Simulation summary

Task: estimate the PBEsol result for a neutral tantalum antisite on the iron site (Ta_{Fe}) in Ta3Fe (Pm-3n) (32-atom cell, Fe-rich).
Answer: E_f 1.11 eV